Calculated properties

Q: What does MS1 give for TiAgCuAl (F-43m)?
A: The computed band gap is 0.00 eV.

Q: What does M05 give for Cs2AgRhCl6 (Fm-3m)?
A: The computed band gap is 3.21 eV.